Calculated properties

GGA-PBEsol run on In3S4 (P-1), point defect P_S (5-fold site), sublattice concentration 1/20 finished: ΔE_sub = 0.76 eV